Computed values

formula; space group; theory; remark; result
RhNiLaAsP; P4/nmm; r2SCAN meta-GGA; -; "single-crystal elastic constant C12 92.8 GPa; single-crystal elastic constant C66 48.1 GPa"
AuCuTl₂Cl₆; I4/mmm; r²SCAN shifted to the HSE06 gap + spin-orbit coupling; -; direct absorption coefficient at 589 nm 35 per μm
ordered Mg₀.₅Zn₀.₅Te; Pmn2₁; r²SCAN+rVV10; -; "one-dimensional r.m.s. amplitude of vibration of magnesium atoms at 298 K 0.137 angstrom; one-dimensional r.m.s. amplitude of vibration of zinc atoms at 298 K 0.132 angstrom; one-dimensional r.m.s. amplitude of vibration of tellurium atoms at 298 K 0.119 angstrom"
Pnma BiF3(101) on R-3m Ge4As2Te7(0001); -; r²SCAN+rVV10 with HSE06 band edges; this method missed its lab check; conduction band offset E_c(BiF₃) − E_c(Ge₄As₂Te₇) 0.68 eV